First-principles data

GGA-PBEsol gives a (100) slab of CsBeF3 (P2_12_12_1) (9.6 Å slab) a surface energy σ of 0.27 J/m2. r2SCAN+rVV10 gives a (100) slab of nickel monosilicide (NiSi) (Pmmn) (8.8 Å slab) (remark: doubtful: it includes the strain energy of another functional's geometry) a surface energy σ of 1.90 J/m2. GGA-PBEsol gives MnCo2Pt5 (Fmm2) a net magnetization of 1.18 μ_B/atom. r2SCAN+rVV10 gives AuSb2S2 (P21/m) a formation enthalpy of -0.20 eV per atom.